crystal	symmetry	system	method	remark	result	experiment
orthorhombic Cu1 Rb1 S2 Se1 Th1	Cmcm	-	DFT (r2SCAN)	-	formation energy -1.65 eV per atom	-
Fe2Pt5	C2/c	-	DFT (r2SCAN)	-	largest atomic moment 3.44 μB; magnetisation 0.96 T; size of the spin polarisation at Fermi level 57 %; lead of parallel spins over the best other order 52 meV per magnetic atom	-
trigonal Ba1 Mg1 O2	P3121	-	r2SCAN+rVV10	-	formation energy -2.86 eV per atom	-
Y2UN3	Immm	dilute Cu solute	DFT (r2SCAN)	-	heat of solution of Cu 2.46 eV; heat of solution of Cu at saturation 2.46 eV; change of volume by one atom of Cu -1.8 Å³; excess of the heat at saturation over that from the element 0.00 eV	-
orthorhombic Cl2 Cs2 Pd1 Rb2 Te2	Cmmm	H interstitial	r2SCAN+rVV10, against HSE06's band edges	-	defect's deepest level, from the nearer band edge 0.47 eV; defect's donor level, below the conduction-band bottom 0.84 eV; defect's acceptor level, above the valence-band top 1.04 eV; formation energy of interstitial H⁺ at the valence-band top 1.33 eV	-
rhombohedral Ge3 O24 Se8 Sn1	R-3	(0001)-oriented surface	r2SCAN+rVV10	-	ionization potential 8.53 eV	-
Gd5Pb3	P63/mcm	-	DFT (r2SCAN)	-	net magnetic moment 4.76 μB per atom	-
tetragonal As2 Ba1 Sn1	I-42d	-	DFT (r2SCAN)	-	net magnetic moment 0.00 μB per atom	-
InHf2AsTe2	P-3m1	-	r2SCAN+rVV10	-	volume 25.6 Å³ per atom	-
monoclinic Hf5 N4 Sc1	C2/m	-	DFT (r2SCAN)	-	bulk modulus 202 GPa	-
tetragonal Ca2 O5 Si1 Sr1	I4/mcm	-	DFT (r2SCAN)	-	density 4.01 g/cm³; energy above competing phases 25 meV/atom; cohesive energy 6.03 eV/atom	-
orthorhombic Na1 Os6 Si6 Sr2 Y2	Amm2	-	DFT (r2SCAN)	-	formation energy -0.61 eV per atom	-
trigonal tungsten hexaazide	P-3	(01-11)-oriented surface	r2SCAN+rVV10	perhaps lowered by a distortion	surface energy 0.13 J/m²	-
tetragonal Cs1 La1 Te4	P4/nbm	(001)-oriented surface	DFT (r2SCAN)	-	surface energy 0.24 J/m²	-
monoclinic tantalum(IV) telluride	P21/m	-	r2SCAN+D4	-	formation energy -0.40 eV per atom	-
V2O5	Pmc21	-	DFT (r2SCAN)	-	net magnetic moment 0.00 μB per atom	-
orthorhombic Ge1 O6 Sn2	Pnnm	-	DFT (r2SCAN)	-	calculated least direct gap 1.78 eV	-
tetragonal Al1 Ba1 La5 O2 Sn1	P4/mmm	-	r2SCAN+rVV10	-	density 6.37 g/cm³; energy above competing phases 47 meV/atom; cohesive energy 5.19 eV/atom; states at Fermi level 0.65 per eV per atom	-
cubic Al1 Ge1 Rh1	F-43m	-	DFT (r2SCAN)	-	calculated band gap 0.00 eV	-
monoclinic Li5 Se12 Ta6	Cm	-	DFT (r2SCAN)	-	shear modulus 35 GPa; Young's modulus 87 GPa	-
cubic caesium potassium antimonide	Fm-3m	-	hybrid DFT (HSE06)	-	calculated least direct gap 1.77 eV; calculated band gap with spin-orbit coupling 1.60 eV	band gap = 1.0 eV, band gap = 1.0 eV (cubic, AlCu2Mn type, p-type)
trigonal Co5 Si1	P-3m1	(11-20)-oriented surface	DFT (r2SCAN)	-	work function 4.88 eV	-
orthorhombic Ag3 S4 V1	Pmc21	-	r2SCAN+rVV10	-	formation energy -0.47 eV per atom	-
cubic Ca1 Ni4 Sn1	F-43m	-	DFT (r2SCAN)	-	formation energy -0.15 eV per atom	-
orthorhombic Ag2 Al1	Cmcm	-	DFT (r2SCAN)	-	net magnetic moment 0.00 μB per atom	-
trigonal Ca12 Ir11 Tc1	P-31m	-	DFT (r2SCAN)	-	calculated band gap 0.00 eV	-
triclinic Ba3 O7 Te2	P-1	-	DFT (r2SCAN)	-	shear modulus 16 GPa; Young's modulus 42 GPa	-
monoclinic N2 Nb1 Ti1	C2/m	-	DFT (r2SCAN)	-	formation energy -1.56 eV per atom	-
rhombohedral Os3 Pd1 Pt1 Ru5	R3m	(0001)-oriented surface	DFT (r2SCAN)	-	adsorption energy of whole H2 in r2SCAN -0.12 eV	-
ε1-tricopper germanide	-	-	OFR2	-	volume 12.2 Å³ per atom	-
Ti5CuAl3	P63/mcm	(11-22) surface	DFT (r2SCAN)	-	surface energy 1.88 J/m²	-
orthorhombic Er4 Mg3 Si2	Cmmm	(130)-oriented surface	DFT (r2SCAN)	-	work function 3.52 eV	-